Computed values

PBEsol gives the (110) surface of NaSi2N3 [Cmc21] (14.3 Å film) an ionization energy of 4.46 eV.
PBEsol gives the (010) surface of AlO6Y3 [Cm] (6.9 Å thick) an electron affinity of 1.77 eV.
PBE0@PBE predicts that a 2D slab of SSb2Te2 [R3m] (2 ML) has a calculated band gap of 1.12 eV.
LDA (VWN) predicts that the (11-20) surface of PtCu2 [P-3m1] (6.7 Å film) has a density of states within about 0.2 eV of the Fermi level of 0.632 states/eV per atom.
PBE predicts that the neutral point defect Ge_i in Ge (simulation box of 32 atoms) (remark: doubtful: the moment doesn't fit the electron count, so bands are partly filled on this k-mesh) has a net spin moment of the cell of 0.595 μB and a largest spin moment on one atom of 0.025 μB.
PBE gives the (010) surface of Ge2Zr [Cmcm] (7.4 Å thick) a work function of 4.02 eV.
PBE+D3(BJ) gives I substituting for Se in Se [P3121] (1 in 27) a substitution energy of 0.65 eV.
rVV10 predicts that a 2D slab of Sb2SnTe4 [R-3m] (1L) has an electron affinity of 4.48 eV.
PBEsol predicts that the (110) surface of MoSi4W [Imma] (5.9 Å thick) has a surface energy of 2.75 J/m².
r2SCAN predicts that the (101) surface of NiZr2 [I4/mcm] (6.0 Å thick) has a surface energy of 1.86 J/m².
rSCAN predicts that the neutral point defect Na_Ti in Na2OSb2Ti2 [I4/mmm] (pure-element reservoirs, 35-atom supercell) (remark: doubtful: it includes the strain energy of another functional's geometry) has a formation energy of 1.38 eV.
PBEsol predicts that the neutral point defect S_Ni (4-fold site) in Ni3S4 [I41/amd] (S-rich environment, 28 atoms per supercell) has a formation energy of 1.55 eV.
LDA gives the (010) surface of orthorhombic PtSi [Pnma] (7.2 Å thick) a density of states within about 0.2 eV of the Fermi level of 0.369 states/eV per atom.
PBE gives the (11-20) surface of HfZr [P-6m2] (7.9 Å film) (remark: doubtful: it includes the strain energy of another functional's geometry) a surface energy of 1.74 J/m².
LDA gives a 2D slab of 2H-Te2V [P63/mmc] (1L) a calculated band gap of 0.00 eV.
vdW-DF gives the (11-20) surface of CuGeN4Sc2 [P-6m2] (8.5 Å thick) a work function of 3.76 eV.